1. interstitial-type O defect near the boundary of non-crystalline SiO2 on non-crystalline InGaZnO4, 4.7 Å into the amorphous InGaZnO4 from interface 1, bonded to 1 In + 1 O + 1 Zn at charge +2, bonded to 1 Ga + 1 In + 1 Zn at charge -2: DFT-HSE06 (remark: one site in one model; its depth differs with its charge; this method missed its lab check) isotropic HFCC (17O) of the atom with the largest spin population, charge state +1 -47.6 MHz